## Li4CuBr5 (R3m), +2% uniaxial strain along [11-20], other dimensions held
AM05 results
hole mass (harmonic mean over directions): 1.363 m_e

## AsOI (P-1)
rVV10 results
hole mass (harmonic mean over directions): 1.351 m_e